DFT results

(11-20)-oriented Ag₂BiPSr₂ surface [P3m1, #156], 6.9 Å film
functional: DFT (r2SCAN)
remark: doubtful: it includes the strain energy of another functional's geometry
E_surf: 0.55 J m⁻²